GeSiN2O in Cm, substitutional C impurity at the N site (next to 2 Ge and 1 Si), substituted fraction x = 1/12 | GGA-PBE | lattice parameter a 5.694 Å | b lattice parameter 9.169 Å | lattice constant c 5.072 Å | mean dopant–neighbour distance over the 3 closest atoms 1.874 Å | volume change per atom 0.956 %
rutile-type VF2, substitutional O impurity at the F site, (001)-oriented, in-plane biaxial strain of +0.5%, 1 of 16 sites doped | GGA-PBEsol | lattice parameter a 4.756 Å | lattice constant c 3.192 Å | mean dopant–neighbour distance over the 3 closest atoms 1.921 Å | volume change per atom -1.179 %
MoSeTe in R3m, substitutional S impurity at the Te site, substituted fraction x = 1/16 | r2SCAN+D3(BJ) | lattice parameter a 3.410 Å | lattice constant c 20.26 Å | mean dopant–neighbour distance over the 3 closest atoms 2.401 Å | volume change per atom -0.757 %
ZrSe2 in Pca21, substitutional Hf impurity at the Zr site, substituted fraction x = 1/8 | GGA-PBEsol | lattice parameter a 6.660 Å | b lattice parameter 6.321 Å | lattice constant c 6.372 Å | mean dopant–neighbour distance over the 7 closest atoms 2.717 Å | volume change per atom -0.115 %
MoNiP2 in P-3m1, biaxially strained by +0.8% in the ordered crystal's own (0001) plane | GGA-PBEsol | lattice parameter a 3.336 Å | lattice constant c 5.497 Å
Ti2SO in Imm2 | GGA-PBEsol | lattice parameter a 2.988 Å | b lattice parameter 6.106 Å | lattice constant c 5.332 Å | crystallographic density D_x 4.908 g/cm³ | mean nearest-neighbor separation 2.237 Å | smallest interatomic separation 2.197 Å
Ta4N5 in I4/m | GGA-PBE | lattice parameter a 6.892 Å | lattice constant c 4.295 Å | crystallographic density D_x 12.92 g/cm³ | mean nearest-neighbor separation 2.117 Å | smallest interatomic separation 2.086 Å; vs experiment: a = 6.84, c = 4.241 Å (tetragonal)
AlBNP in P3m1 | GGA-PBE | lattice parameter a 3.173 Å | lattice constant c 5.331 Å | crystallographic density D_x 2.957 g/cm³ | mean nearest-neighbor separation 1.777 Å | average bond length from Al to its 3 closest atoms 1.916 Å
wurtzite MgO in P63mc | r²SCAN | lattice parameter a 3.285 Å | lattice constant c 5.023 Å
Ga2Al2As3Sb in Pmm2 | GGA-PBEsol | lattice parameter a 4.093 Å | b lattice parameter 8.197 Å | lattice constant c 5.783 Å
BaGaBO3H2 in P63/m, substitutional Ge impurity at the B site, doped with 25% germanium | GGA-PBEsol | lattice parameter a 5.134 Å | lattice constant c 8.658 Å | mean dopant–neighbour distance over the 3 closest atoms 1.776 Å | volume change per atom 3.899 %
YSc2AlN4 in P2/m, substitutional Hf impurity at the Sc site (site 2 of 2), substituted fraction x = 1/8 | GGA-PBE (remark: doubtful: the cells may differ in a second way, such as a distortion that only some of them made, so their differences needn't come from the stated change) | lattice parameter a 5.599 Å | b lattice parameter 3.191 Å | lattice constant c 5.661 Å | volume change per atom 0.522 %
NbSnS4 in P-3m1, Ga substituting for Sn, 1 in 4 | PBE+D3(BJ) | lattice parameter a 3.473 Å | lattice constant c 11.30 Å | mean dopant–neighbour distance over the 6 closest atoms 2.449 Å | volume change per atom -3.210 %
Bi5Sb3 in R3m, substitutional As impurity at the Sb site, substituted fraction x = 1/12 | r²SCAN | lattice parameter a 8.901 Å | lattice constant c 12.16 Å | mean dopant–neighbour distance over the 3 closest atoms 2.822 Å | volume change per atom -0.736 %
rock-salt SrS | GGA-PBE | lattice parameter a 6.062 Å | crystallographic density D_x 3.569 g/cm³ | mean nearest-neighbor separation 3.031 Å | average bond length from Sr to its 6 closest atoms 3.031 Å; vs experiment: a = 6.008 Å (NaCl type), density 3.7 g/cm³ (cubic, 288 K)
MnNiAlSi in F-43m | GGA-PBE | lattice parameter a 5.679 Å | crystallographic density D_x 6.119 g/cm³ | mean nearest-neighbor separation 2.459 Å | average bond length from Ni to its 8 closest atoms 2.459 Å
Ge in I4/mmm | LDA | lattice parameter a 6.887 Å | lattice constant c 3.984 Å | crystallographic density D_x 5.105 g/cm³ | mean nearest-neighbor separation 2.427 Å | smallest separation between two non-hydrogen atoms 2.427 Å; vs experiment: Ge (Fd-3m): density 5.323 g/cm³ (at STP)
WMoS4 in P-6m2, Sb substituting for S (next to 3 W), 1 in 16 | rVV10 | lattice parameter a 3.228 Å | lattice constant c 12.74 Å | mean dopant–neighbour distance over the 3 closest atoms 2.814 Å | volume change per atom 3.171 %
MgZn4O5 in Imm2, Fe substituting for Zn (site 2 of 2), 12.5% Fe | GGA-PBEsol | lattice parameter a 3.236 Å | b lattice parameter 16.15 Å | lattice constant c 4.553 Å | mean dopant–neighbour distance over the 4 closest atoms 1.959 Å | volume change per atom 0.460 %
BaBiS2F, sheet | GGA-PBE | lattice parameter a 4.158 Å | mean nearest-neighbor separation 2.638 Å | vertical distance between the top and bottom atoms 11.45 Å | average bond length from Ba to its 4 closest atoms 2.640 Å
GeSiO4 in Cmmm | GGA-PBE | lattice parameter a 6.144 Å | b lattice parameter 6.207 Å | lattice constant c 2.809 Å | crystallographic density D_x 5.106 g/cm³ | mean nearest-neighbor separation 1.829 Å | smallest interatomic separation 1.815 Å
Cd2HgZnS4 in P3m1, As substituting for S (next to 3 Cd and 1 Hg), 6.25% As | GGA-PBEsol | lattice parameter a 4.033 Å | lattice constant c 13.44 Å | mean dopant–neighbour distance over the 4 closest atoms 2.543 Å | volume change per atom 0.509 %
YSeH in P-6m2, Ca substituting for Y, under +0.5% of biaxial strain in the (0001) plane (on the ordered crystal's own axes), 1 in 8 | GGA-PBE | lattice parameter a 3.863 Å | lattice constant c 3.912 Å | mean dopant–neighbour distance over the 3 closest atoms 2.320 Å | volume change per atom 0.061 %
α-cristobalite SiO2 in P41212 | GGA-PBEsol | lattice parameter a 5.044 Å | lattice constant c 7.034 Å; vs experiment: a = 4.978, c = 6.948 Å (α-cristobalite)